Computed values

At the PBE+U level, Cr1 Ge1 K1 O4 (#198) shows a formation energy of -2.03 eV atom⁻¹. According to WC, TiCoAgAl (P4mm) has a formation energy of -0.31 eV atom⁻¹.